With rev-vdW-DF2, we obtain for trisilylamine adsorbed on bare CoSi2(111), ending in a Si-Co-Si trilayer (intact molecule, surface coverage 0.91 nm^-2) (remark: at best metastable, as a reacted form is lower in r2SCAN+rVV10) a shortest N(adsorbate)-Si(surface) bond length of 2.09 Å. With rev-vdW-DF2, we obtain for CH3N adsorbed on Ni/Si-terminated NiSi(010) (axes b < a < c) a shortest adsorbate-to-substrate N–Si bond distance of 1.82 Å, a shortest adsorbate-to-substrate N–Ni bond distance of 2.24 Å, a d(C–H) in the adsorbate of 1.10 Å and a d(C–N) in the adsorbate of 1.48 Å.